First-principles data

| formula | space group | case | method | formation energy [eV/atom] |
|---|---|---|---|---|
| Cs2KIn4B4N4 | P-6m2, No. 187 | - | r2SCAN+rVV10 | -0.82 |
| Y2ScSi2 | Pnma, No. 62 | - | DFT-r2SCAN | -0.72 |
| Ru3IrTe8 | R-3 | - | DFT-r2SCAN | -0.36 |
| Zr4Ni2In5 | P2/m, No. 10 | - | DFT-r2SCAN | -0.45 |
| BiGe7O15F | P1 | no spin | DFT-HSE06 | -1.63 |
| Y3Rh2 | P4/mbm, No. 127 | - | DFT-PBEsol | -0.67 |
| CsBa2AgHg2Te2Se2F2 | Cm, No. 8 | - | r2SCAN+rVV10 | -1.74 |
| Li6BaCa3P2N8 | P21/c | - | DFT-r2SCAN | -1.01 |
| Mn8CoNiPt6 | Cmmm, No. 65 | - | DFT-r2SCAN | -0.60 |
| ordered Sr0.5Ca0.5YCoRuSi2 | P4mm, No. 99 | - | DFT-r2SCAN | -0.67 |
| InSn2I5 | Cmcm, No. 63 | - | DFT-r2SCAN | -0.49 |
| Pd2PtCu4 | R-3m | - | DFT-r2SCAN | -0.10 |